At the DFT-HSE06 level, Zn(Si)-Ge(Si) in Si-I (charge -1, spin 1/2, about Cs symmetry, nucleus: Zn with 3 Si at 2.35 Å and 1 Ge at 2.55 Å, part of the defect, 2.55 Å from the atom with the most spin) (remark: sensitive to the k-mesh) shows a C_Q(⁶⁷Zn) of 39.2 MHz, an EFG asymmetry parameter η of 0.02, a Voronoi atomic spin population ρ of 0.125 electrons, a l = 0 projected spin population in the atom's PAW sphere of -0.001 electrons, a local p-channel spin population (PAW-sphere projection) of 0.053 electrons and a N_d↑ − N_d↓ in the atom's PAW sphere of 0.010 electrons.